[Ziman's formula (on r2SCAN's electron-phonon coupling, with PBEsol's spin-orbit correction)] YThN₂ (space group P4/mmm, No. 123): phonon-limited TCR at 300 K (r2SCAN, including any SOC correction) = 0.435 % per K
[HSE06] grattarolaite (Fe₃O₃(PO₄)): HSE06 BTE mean free path Λ_50 at 50% thermal conductivity accumulation at 300 K = 25.3 nm, 4-phonon scattering normalised by total scattering for heat-transporting modes at 300 K (phonon Boltzmann equation, HSE06 hybrid DFT) = 23.7 %
[AMSET (on HSE06's bands)] HgCd₂Te₃ (space group Imm2, No. 44): electron drift mobility in the photodiode = 839.9 cm² V⁻¹ s⁻¹, hole mobility in the photodiode = 55.8 cm² V⁻¹ s⁻¹
[Boltzmann equation in PET-MAD, on a structure that the potential relaxed and DFT didn't] orthorhombic vanadium(V) oxide (space group Pmmn, No. 59), temperature: 300: coherence (tunnelling) conductivity normalised to total κ_L at 300 K (BTE, MLIP force constants) = 6.37 %, proportion of heat-carrying phonon scattering due to 4-phonon interactions at 300 K (Peierls-Boltzmann equation, machine-learning force field) = 11.8 %, MLIP-BTE mean free path Λ_50 at 50% thermal conductivity accumulation at 300 K = 11.2 nm, BTE-calculated a-axis lattice thermal conductivity κ_L at T = 300 K using a machine learning potential (MLP) = 9.22 W m⁻¹ K⁻¹, b-axis lattice thermal conductivity at 300 K (machine-learned interatomic potential, phonon BTE) = 5.30 W m⁻¹ K⁻¹, c-axis phonon thermal conductivity κ_ph at T = 300 K (Boltzmann transport equation, MLFF) = 2.05 W m⁻¹ K⁻¹ [experiment: thermal conductivity = 4.4 W/(m K) (298 K)]
[r2SCAN] Li₂Ta₄O₁₁ (space group R3̄c, No. 167), (112̄0) face: surface energy γ = 1.11 J/m²
[r2SCAN] BaSn2P2 (space group P42mc): net magnetic moment μ = 0.00 μB per atom
[Eliashberg theory (on r2SCAN's linear response, with PBEsol's spin-orbit correction)] LaThN₂ (space group R3̄m, No. 166): electronic heat capacity coefficient calculated with r2SCAN, after any correction for spin-orbit interaction = 4.67 mJ/(mol K²), anisotropic Eliashberg T_c (r2SCAN, with any spin-orbit correction) = 1.5 K, λ = 0.47, superconducting critical temperature T_c from the isotropic Eliashberg equations = 1.4 K, r2SCAN London penetration depth λ_L in the clean limit, including any SOC correction = 50 nm, ξ_0 (clean limit, r2SCAN + any SOC correction) = 465 nm
[phonons alone in r2SCAN, at 300 K] rock-salt lanthanum monoxide (space group Fm3̄m, No. 225): electron MFP at 300 K (r²SCAN, incl. SOC correction if any) = 2.9 nm, phonon-limited electrical resistivity at 300 K = 32.19 uOhm cm [experiment: resistivity = 270 μΩ cm (NaCl type, 300 K)]
[r2SCAN+rVV10] TaI₂Br₂ (space group Immm, No. 71), (011) face: surface energy γ = 0.13 J/m²
[r2SCAN] AuSi (space group Cmcm, No. 63), (021) face: electron work function = 4.68 eV
[r2SCAN] PbSnTeO₆ (space group P3̄1c, No. 163): G = 46 GPa, Young's modulus of elasticity = 119 GPa
[r2SCAN] Zr₅Sb₃N (space group P6₃/mcm, No. 193): bulk modulus K = 129 GPa
[r2SCAN] Zn2TiON2 (space group Cmc21): crystal density = 5.09 g/cm3, energy above the lowest-energy combination of other phases = 18 meV per atom, cohesive energy per atom = 4.58 eV atom⁻¹
[r2SCAN] Ca₂Ni₅Cu₁₂ (space group R3̄m, No. 166): maximum on-site magnetic moment = 0.36 Bohr magnetons, magnetization = 0.04 T, magnitude of the spin polarization at the Fermi level = 4 %, energy of the lowest non-ferromagnetic order relative to the ferromagnetic state = 7 meV per magnetic atom
[HSE06] Sc₂HfO₅ (space group Cmcm, No. 63): computed minimum direct energy gap = 6.69 eV
[HSE06] Sr₁₀MnRu₄O₂₀ (space group I4/m, No. 87): computed bandgap energy = 0.46 eV